formula  symmetry  case  method  result
AlCu2Pt4Zn  Cmmm, no. 65  (110) surface  r2SCAN meta-GGA  surface energy γ 1.65 J/m^2
GeO6Sn2  P42/mnm, no. 136  -  r2SCAN meta-GGA  bulk modulus B0 220 GPa
CN4Zr2  Immm, no. 71  -  r2SCAN meta-GGA  bulk modulus B0 137 GPa
Ba3V2O8  R-3m  (10-11) surface  r2SCAN meta-GGA  surface energy γ 0.66 J/m^2
Ta3W  Immm  (010) surface  r2SCAN meta-GGA  surface energy γ 2.82 J/m^2
ordered Hf0.25Zr0.75SnO3  P1, no. 1  N_O  the study of a defect in HSE06 (in r2SCAN+rVV10's lattice)  acceptor transition level of the defect above the valence band maximum (HSE06) 0.21 eV; distance of the deepest charge transition level from the closer band edge, calculated with HSE06 0.21 eV
Mn2O11Si4  P-1, no. 2  -  r2SCAN+U+rVV10  site magnetic moment (max.) 2.96 Bohr magnetons; volume magnetization μ0M 0.00 T; energy by which FM order is favored over the best competing order -97 meV per magnetic atom
Al3S2Te  Cm, no. 8  -  r2SCAN meta-GGA  calculated band gap Eg 1.84 eV
CoMo11O48Sr12  C2, no. 5  -  r2SCAN+U  bulk modulus B0 73 GPa
SiTh  Cmcm, no. 63  -  r2SCAN meta-GGA  elastic shear modulus 31 GPa; Young's modulus E 84 GPa
KLiMgTe2  I-4m2  (001) surface, against: InP  band alignment (HSE06, as a correction to r2SCAN+rVV10)  conduction-band discontinuity with respect to InP (HSE06 hybrid functional, lowest-energy surface) 3.42 eV; Ev(InP) − Ev (HSE06, lowest-energy facet) -1.83 eV; HSE06 min(CBO, VBO) vs. InP -1.83 eV
n = 3 Ruddlesden-Popper Ca4O10Ti3  -  (100) surface  r2SCAN meta-GGA  surface energy γ 1.04 J/m^2
C4Hf4Zr  I4/m, no. 87  oxygen dissolved at low concentration  r2SCAN meta-GGA  C-site substitutional solution enthalpy of O -5.77 eV; solution energy of O on the C site at saturation 0.15 eV; volume change per O atom substituting for C -2.3 Å³
AlN4SbZn2  Pc, no. 7  -  r2SCAN+rVV10  mass per unit volume 5.76 g cm⁻³; cohesive energy (E_coh) 4.11 eV atom⁻¹
Pt17Te31  P3m1, no. 156  -  r2SCAN+rVV10  mass per unit volume 10.32 g cm⁻³; formation energy with respect to competing phases 22 meV atom⁻¹; cohesive energy (E_coh) 4.19 eV atom⁻¹; electronic density of states at the Fermi level N(EF) 0.34 per eV per atom
Al2Ca2Ge2Te  P3m1, no. 156  -  r2SCANh  mean atomic volume 24.6 Å^3/atom